crystal, symmetry, functional, volume [Å³ per atom]
ordered MnSe0.5Te0.5, P-6m2, MACE-MPA-0 (machine-learned potential), 21.8